DFT results

formula & space group & case & method & remark & result & lab value \\
\hline
strontium gallium aluminum silicide SrGaAl2Si & P-3m1, No. 164 & +2% uniaxial strain along [1-100] & r2SCAN & - & calculated band gap 0.00 eV & - \\
Au2Sn & P63/mmc & on the lattice of Au2Ag & PBE & - & average DOS within approximately ±0.2 eV of the Fermi level 0.300 states/eV per atom & - \\
mercury indium gallium telluride HgInGaTe4 & C2, No. 5 & - & PBEsol & - & atomic volume 32.5 Å³/atom & - \\
titanium platinum telluride TiPtTe4 & P2/m, No. 10 & at 6 GPa & PBE & - & total magnetic moment per atom 0.00 Bohr magnetons per atom & - \\
MnZnS2 & Cm & -1% biaxial strain in the (010) plane & r2SCAN & - & largest atomic spin magnetic moment 4.107 μB & - \\
Ti-Cu-Al compound Ti2CuAl & P4/mmm, No. 123 & - & PET-OMat-S (machine-learned potential) & - & formation enthalpy -0.24 eV per atom & - \\
tantalum molybdenum nitride TaMoN & P4/nmm, No. 129 & -2.25% biaxial strain in the (110) plane & r2SCAN & - & lattice strain perpendicular to the (110) planes 1.282 % & - \\
lead zirconium titanium oxide Pb2ZrTiO6 & Imm2, No. 44 & +0.75% shear strain between [001] and [010] & r2SCAN & - & me* 0.99 m0 & - \\
NaCl-type ErSb & - & +2% biaxial strain in the (111) plane & LDA & - & average DOS within approximately ±0.2 eV of the Fermi level 8.427 states/eV per atom; ⟨vF⟩ 0.428 10⁵ m/s; degree of spin polarisation around EF -94.41 %; largest atomic spin magnetic moment 2.510 μB & unstrained ErSb (Fm-3m): ordered moment 7 μB (for Er) \\
InBi2SbTe6 & - & sheet & r2SCAN & doubtful & conduction band minimum below the vacuum level 4.78 eV & - \\
MnHg2Ge2 & Fmmm & - & PBE & not the ground state; doubtful: it includes the strain energy of another functional's geometry & formation enthalpy 0.14 eV per atom & - \\
titanium niobium nitride TiNbN2 & P3m1, No. 156 & - & LDA & - & average DOS within approximately ±0.2 eV of the Fermi level 0.702 states/eV per atom; ⟨vF⟩ 2.849 10⁵ m/s & - \\
wurtzite MgTe & P6_3mc, No. 186 & -4.5% biaxial strain in the (0001) plane & LDA & - & calculated min. direct gap 2.304 eV & unstrained MgTe (β, wurtzite, P63mc): band gap 3.49 eV (direct) \\
Ti-Co-Al compound TiCoAl2 & Fm-3m, No. 225 & - & r2SCAN & - & average DOS within approximately ±0.2 eV of the Fermi level 0.783 states/eV per atom; ⟨vF⟩ 2.673 10⁵ m/s; degree of spin polarisation around EF 53.89 %; largest atomic spin magnetic moment 0.825 μB & - \\
NbTaSb2O10 & Pm, No. 6 & -0.75% biaxial strain in the (100) plane & PET-OMAD-S (machine-learned potential) & - & E_strain 1.931 meV/atom; average in-plane normal stress (+ tensile, − compressive) -2.853 GPa & - \\
tetragonal WSi2 & I4/mmm, No. 139 & - & revPBE & - & lowest optical phonon frequency at Γ (imaginary shown as negative) 257.0 1/cm & - \\